Simulation summary

PdPtSe<sub>4</sub> (space group Pca2<sub>1</sub>, orthorhombic) (2/2 superlattice) was studied in DFT-r2SCAN, where its ΔE<sub>f</sub> equals -0.2 eV per atom.
Within DFT-r2SCAN, TiIr (space group P4/mmm, tetragonal) is found to have a ΔE<sub>f</sub> of -1.0 eV per atom.
Within DFT-r2SCAN, Hf<sub>2</sub>CuPd (space group P4mm, tetragonal) (1/1 superlattice) is found to have a ΔE<sub>f</sub> of -0.4 eV per atom.
NbNiPd (space group Pmmn, orthorhombic) (2/2 superlattice) was studied in DFT-PBEsol, where its ΔE<sub>f</sub> equals -0.3 eV per atom.
tetragonal Re2AlGaSi2 (space group P4mm) (SL with (m, n) = (1, 1)) was studied in DFT-PBEsol (remark: doubtful: the gap is so narrow that the bands may be inverted), where its CBM effective mass equals 0.50 m0.
Within DFT-PBEsol, In<sub>4</sub>HgSeTeS (space group P2/m, monoclinic) (1/1 superlattice) is found to have a volume of 25 Å³/atom.
Within SOGGA, a 2D form of Mn<sub>2</sub>SSe<sub>2</sub> (remark: doubtful: it includes the strain energy of another functional's geometry) is found to have a ΔE<sub>f</sub> of -0.4 eV per atom.
Ti<sub>2</sub>Nb<sub>2</sub>MoCo<sub>3</sub> (space group P4mm, tetragonal) (2/2 superlattice) was studied in PBEsol+DMFT, where its largest persistent d-electron local moment in the paramagnet equals 0.642 μ_B, its max. instantaneous d moment equals 1.762 μ_B and its quasiparticle mass enhancement equals 1.698.
AgHgGa<sub>2</sub>O<sub>4</sub> (space group P-6m2, hexagonal) was studied in SevenNet-l3i5 (machine-learned potential), where its elastic stiffness coefficient c<sub>44</sub> equals 11.92 GPa, its maximum zone-centre vibrational frequency of the computational cell equals 641.1 cm^-1 and its Poisson's ratio (Hill) equals 0.358.
Fe<sub>2</sub>Ni<sub>5</sub>Pd<sub>5</sub> (space group Pmmm, orthorhombic) (1/1 superlattice) was studied in DFT-PBEsol, where its ΔE<sub>f</sub> equals 0.0 eV per atom.
Hf<sub>2</sub>Ni<sub>8</sub>AgHg (space group Pmn2<sub>1</sub>, orthorhombic) (2/2 superlattice) was studied in DFT-PBEsol, where its volume equals 13 Å³/atom.
Within WC, NaTbSe<sub>2</sub> (space group R-3m, rhombohedral) is found to have a magnetic moment of 1.5 Bohr magnetons per atom.
La<sub>2</sub>NiCuAs<sub>2</sub> (space group P-6m2, hexagonal) was studied in DFT-PBEsol, where its theoretical bandgap equals 0.0 eV.
Within PBEsol+SOC, HfCrCu<sub>6</sub> (space group P4/mmm, tetragonal) (1/1 superlattice) is found to have a magnetic moment of 0.6 Bohr magnetons per atom.
Within DFT-PBEsol, Ta<sub>2</sub>RhAuCo<sub>2</sub>Cd<sub>2</sub> (space group P-4m2, tetragonal) (2/2 superlattice) is found to have a volume of 15 Å³/atom.
Within DFT-PBEsol, Cs<sub>2</sub>Cd<sub>2</sub>SbBi (space group P4mm, tetragonal) is found to have a volume of 36 Å³/atom.
Within WC, MoCoIr2 (space group P4/mmm) is found to have an average DOS within approximately ±0.4 eV of the Fermi level of 0.983 states/eV per atom.
Ac<sub>2</sub>H<sub>2</sub>ClFI<sub>2</sub> (space group R3m, rhombohedral) (1/1 superlattice) was studied in r²SCAN+D3(BJ), where its D<sub>calc</sub> equals 6.169 g/cm^3, its mean distance to the closest neighbouring atom equals 2.766 Å, its lattice parameter along the a axis equals 4.265 Å, its unit-cell parameter c equals 39.19 Å, its average nearest-neighbor distance around Cl (CN = 6) equals 2.998 Å and its average nearest-neighbor distance around F (CN = 6) equals 2.635 Å.
VGe<sub>2</sub> (space group I4/mmm, tetragonal) was studied in PET-MAD-S 1.6 (machine-learned potential), where its volume equals 14 Å³/atom.
Co<sub>2</sub>HfSiGe (space group P4/mmm, tetragonal) (2/2 superlattice) was studied in BEEF-vdW, where its ΔE<sub>f</sub> equals -0.5 eV per atom.
Within PET-OMAD-S (machine-learned potential), Sc2Ru (space group P4/mmm) is found to have a volume of 19 Å³/atom.
Cu2AlGaTe4 (space group Pc) (2 + 2 superlattice) was studied in DFT-r2SCAN, where its ΔE<sub>f</sub> equals -0.4 eV per atom.
Within DFT-r2SCAN, NiPtO<sub>4</sub> (space group P-3m1, trigonal) (4/4 superlattice) is found to have a direction-averaged hole mass m<sub>h</sub> (harmonic mean) of 2.560 m0.
Within DFT-r2SCAN, La<sub>2</sub>Pd<sub>2</sub>Cu (space group Cmmm, orthorhombic) is found to have a ΔE<sub>f</sub> of -0.6 eV per atom.